{"formula": "bare Pnma-NiSi(010) (shortest cell edge along b)", "case": "surface Ni atom (bonded to 6 Si, and to N of the adsorbate; 1.7 Å below the adsorbate-free surface's top heavy atom) beside adsorbed atomic N, coverage 0.89 per nm²", "xc": "RPBE ΔSCF on r2SCAN+rVV10 geometries", "remark": "its lab check passed, but had no case like this; the thin slab distorts; the surface is metastable, as it has a lower form; its calibration, in a metal, may not carry over", "Ni 2p3/2 BE (vs. EF, one-point calibration to experiment) [eV]": 853.28}